Computed values

1. trigonal Fe<sub>2</sub>GaO<sub>9</sub>Sr<sub>3</sub> (space group P-3m1), vanadium at the Fe position, sublattice concentration 1/6: DFT-r2SCAN cell parameter a 5.421 Å, unit-cell edge length c 6.644 Å, average distance from the impurity site to the 6 nearest atoms 1.884 Å, per-atom volume change ΔV/V<sub>0</sub> 0.443 %
2. tetragonal AlFe<sub>5</sub>Mn<sub>2</sub> (space group I4/mmm), (100) facet, t<sub>film</sub> = 5.8 Å: DFT-HSE06 theoretical band gap 0.00 eV
3. monoclinic Al<sub>3</sub>InMg<sub>2</sub>Te<sub>8</sub> (space group Pm): PET-OMAD-S (machine-learned potential) formation energy -0.47 eV/atom
4. Zr2Ge (space group P-62m), (10-10) surface, 12.8 Å film: SOGGA (remark: doubtful: it includes the strain energy of another functional's geometry) specific surface energy 2.13 J m-2
5. orthorhombic Cu<sub>2</sub>GaNi<sub>3</sub> (space group Cmmm), (010) facet, t<sub>film</sub> = 10.9 Å: BEEF-vdW WF 4.90 eV
6. AgCuZn2 (space group I-4m2), (100) surface, 7.4 Å film: SCAN+rVV10 density of states within about 0.2 eV of the Fermi energy 0.299 states/eV per atom
7. trigonal Al<sub>6</sub>FeZn<sub>2</sub> (space group P31m): DFT (LDA) density of states within about 0.4 eV of the Fermi energy 0.426 states/eV per atom
8. Sc3In3Al2N8 (space group P3m1), neutral In vacancy, 32-atom cell, from the pure elements: MACE-MPA-0 (machine-learned potential) E<sub>form</sub> 4.29 eV
9. Pb6S2SeTe3 (space group C2/m), (010) surface, 6.6 Å film: HISS theoretical band gap 0.29 eV
10. monoclinic Al<sub>2</sub>Cu<sub>4</sub>Sr<sub>3</sub> (space group C2/m), (110) facet, t<sub>film</sub> = 16.0 Å: DFT-PBEsol specific surface energy 1.01 J m-2
11. trigonal AsGa<sub>2</sub>In<sub>4</sub>Sb<sub>5</sub> (space group P3m1), neutral Sb antisite on the In site (site 1 of 4), 36-site supercell, all Δμ = 0 relative to the elemental phases: DFT-PBEsol (remark: doubtful) E<sub>form</sub> 1.31 eV
12. Rh6CoNiAl8 (space group I4/mmm): DFT (LDA) theoretical band gap 0.00 eV